{"formula": "SrMgInAl2", "sg": "Imm2", "case": "neutral Al(Mg) center, supercell of 25 atoms", "xc": "r2SCAN meta-GGA", "density of states within about 0.4 eV of the Fermi level [states/eV per atom]": 0.253}
{"formula": "AuSe6Br2", "sg": "P-1", "case": "neutral Au(i) center, 27-atom cell, μi = μi(pure element)", "xc": "DFT-LDA", "remark": "doubtful: it includes the strain energy of another functional's geometry", "defect formation energy [eV]": 0.8}
{"formula": "rock-salt TiN", "sg": "Fm-3m", "case": "Re substituting for Ti, 1 in 16", "xc": "HSE06 hybrid DFT", "density of states within about 0.4 eV of the Fermi level [states/eV per atom]": 0.333}
{"formula": "Ti5In", "case": "(010) surface slab, t ≈ 12 Å, outermost Ti atoms replaced with Nb", "xc": "DFT (PBEsol)", "work function [eV]": 4.8}
{"formula": "Zr4InN3", "sg": "P6_3/mmc", "xc": "r2SCAN meta-GGA", "lattice constant a [Å]": 3.260, "lattice constant c [Å]": 25.59}
{"formula": "Mg3Ga", "sg": "Pmmn", "case": "Hg substituting for Ga, 1 in 8", "xc": "DFT-LDA", "remark": "doubtful: it includes the strain energy of another functional's geometry", "substitution energy [eV]": -0.7}
{"formula": "Rb2SrSn2Se4", "sg": "C2/m", "xc": "HSE06 hybrid DFT", "lattice constant a [Å]": 18.20, "lattice constant b [Å]": 4.261, "lattice constant c [Å]": 8.860, "density [g/cm³]": 4.428, "mean distance to the nearest neighbour [Å]": 2.892, "β of the conventional cell [°]": 117.6}
{"formula": "YGaAl6N8", "sg": "P-42m", "case": "Ba(Y) center, 1 of 4 replaced", "xc": "DFT-LDA", "remark": "doubtful: it includes the strain energy of another functional's geometry", "substitution energy [eV]": 5.4}